First-principles data

compound; symmetry; system; experiment; functional; remark; result
Cmmm BiTi8O7(010) on Pm-3m NiAl(110); -; -; -; r2SCAN+rVV10; -; "work of separation 1.85 J m⁻²; shortest film–substrate distance 2.50 Å; contact potential difference Φ(film) − Φ(substrate) -1.78 eV"
Pnma SrNbO3(010) on I4/m Ga2Te5(121); -; -; -; r2SCAN+rVV10; -; "shortest film–substrate distance 3.29 Å; interface dipole Δ -2.57 eV"
Mo on InGaAs2(001); -; -; -; r2SCAN with HSE06 band edges; "this method failed a lab check: a barrier's change between two contacts on one III–V crystal; this method failed a lab check: a barrier's change between two nitrides or other such compounds on Si or Ge"; "electron Schottky barrier 0.03 eV; hole Schottky barrier 0.49 eV"
P-6m2 WC(10-10) on P42/nmc HgI2(001); -; -; -; r2SCAN+rVV10 with HSE06 band edges; this method failed a lab check: a barrier's change between two metals on one substrate; "electron Schottky barrier 1.01 eV; hole Schottky barrier 0.76 eV"
nitrogen impurity on the Si site at the Si(001)/SiO2 interface, structural model including a dimer; -; 1.69 x 10^14 cm^-2; -; HSE06; "another sort of site lies lower; a lone dopant may differ; an idealized interface; this method failed its lab check"; "energy of segregation from the silicon interior to the interface -1.11 eV; upward shift of the SiO2 band edges relative to silicon caused by the dopant -0.04 eV"
hexagonal scandium diboride (11-20) on tetragonal strontium molybdate (001); -; -; -; r2SCAN+rVV10; -; "shortest film–substrate distance 1.48 Å; interface dipole Δ 0.43 eV"
cubic AlAs; F-43m; -; electronic permittivity = 8.18 (zincblende); r2SCAN; a coarse k-mesh leaves it low; high-frequency dielectric constant 8.0
rhombohedral rubidium iodate (11-20)/rhombohedral BiAlO3(11-20) heterojunction; -; -; -; r2SCAN+rVV10 with HSE06 band edges; -; barrier height for holes going from the film to the substrate -0.40 eV
hexagonal dysprosium(10-10) on hafnium oxide (010) (Pbca); -; -; -; r2SCAN+rVV10; this method failed a lab check: work of separation; work of separation 2.54 J m⁻²
orthorhombic barium titanate (100)/tetragonal zinc phosphide (001) heterojunction; -; -; -; r2SCAN+rVV10 with HSE06 band edges; -; "barrier height for holes going from the film to the substrate -3.00 eV; barrier height for electrons going from the substrate to the film -0.66 eV"
P63/mmc Zr3Al3C5(0001) on I23 Bi12GeO20(110); -; -; -; r2SCAN+rVV10; this method failed a lab check: work of separation; work of separation 2.29 J m⁻²
γ-AgI(110)/tetragonal HgCdTe2(100) [zincblende (110)] heterojunction, fit 2; -; -; -; r2SCAN+rVV10 with dielectric-dependent hybrid r2SCAN band edges; not checked against measurements; "barrier height for holes going from the film to the substrate -0.96 eV; barrier height for electrons going from the substrate to the film 1.51 eV"